Q: What does r2SCAN give for monoclinic YSi$_2$ (#12) (remark: metallic, and in good metals electrons carry most of the heat)?
A: The B/G is 1.54, the longitudinal elastic wave velocity (v$_l$) is 6.56 km/s, the transverse acoustic velocity is 3.87 km/s, the average sound speed v$_{avg}$ is 4.29 km/s, the T$_{Debye}$ is 472 K and the minimum lattice thermal conductivity is 1.1 W/m·K.

Q: What does r2SCAN give for cubic Ba$_6$Sr$_2$Au (#225) (remark: metallic, and in good metals electrons carry most of the heat)?
A: The B/G is 2.06, the longitudinal elastic wave velocity (v$_l$) is 2.11 km/s, the transverse acoustic velocity is 1.14 km/s, the average sound speed v$_{avg}$ is 1.28 km/s, the T$_{Debye}$ is 97 K and the minimum lattice thermal conductivity is 0.16 W/m·K.

Q: What does r2SCAN give for hexagonal YbHgSn (#186) (remark: metallic, and in good metals electrons carry most of the heat)?
A: The B/G is 2.15, the longitudinal elastic wave velocity (v$_l$) is 2.88 km/s, the transverse acoustic velocity is 1.54 km/s, the average sound speed v$_{avg}$ is 1.72 km/s, the T$_{Debye}$ is 174 K and the minimum lattice thermal conductivity is 0.38 W/m·K.

Q: What does r2SCAN+rVV10 give for triclinic C$_8$H$_{10}$ClNO$_3$ (#2)?
A: The B/G is 2.48, the longitudinal elastic wave velocity (v$_l$) is 4.43 km/s, the transverse acoustic velocity is 2.27 km/s, the average sound speed v$_{avg}$ is 2.54 km/s, the T$_{Debye}$ is 358 K and the minimum lattice thermal conductivity is 1.1 W/m·K.